Calculated properties

formula & system & functional & remark & result \\
\hline
substrate-free Hf$_{0.5}$Zr$_{0.5}$O$_2$ film with a thickness of 8 cation layers, cut parallel to the (110) plane of the polar Pca21 crystal & spontaneous polarization along c, Hf/Zr/Hf/Zr plane sequence, top and bottom surfaces each with 1 HCl added per 37 Å² & r2SCAN+rVV10 & not checked against measurements; sensitive to the arrangement of H; the k-mesh can miss a band edge & mean ionization potential (IP) of the top and bottom surfaces 7.97 eV; mean electron affinity of the two faces 3.51 eV; calculated E$_{gap}$ (counting any surface states) 4.46 eV \\
substrate-free ZrO$_2$ film with a thickness of 8 cation layers, cut parallel to the (011) plane of the polar Pca21 crystal & polar direction c, 38 Å² surface cell with 1 F⁻ attached to the positive face and 1 O exchanged for F on the negative face & HSE06 on r2SCAN+rVV10 geometries & not checked against measurements; the k-mesh can miss a band edge & ionization potential (IP) on the positive-polarization side 8.94 eV; E$_{vac}$ − E$_{VBM}$ at the negative polar surface 6.80 eV; electron affinity of the positive polar surface 4.01 eV; electron affinity of the negative polar surface 1.88 eV; calculated E$_{gap}$ (counting any surface states) 4.92 eV \\
a free-standing (100) film of 6 cation layers cut from antipolar orthorhombic (Pbca) HfO2 & indexed on a 10.0 × 5.2 × 5.0 Å cell, with 1 H2O taken up on each face per 26 Å² cell & one-shot HSE06 on r2SCAN+rVV10 orbitals and geometries & this method missed its lab check; sensitive to the arrangement of H; the k-mesh can miss a band edge & bulk-referenced ionization potential (average of the two surfaces) 7.83 eV \\
unsupported MgO(100) film (NaCl structure, Fm-3m, 8 cation layers) & (2×2) surface cell of 35 Å², 1 H$_2$O adsorbed per side & r2SCAN+rVV10 & not checked against measurements; sensitive to the arrangement of H; the k-mesh can miss a band edge & mean ionization potential (IP) of the top and bottom surfaces 5.56 eV; mean electron affinity of the two faces 1.43 eV; calculated E$_{gap}$ (counting any surface states) 4.14 eV \\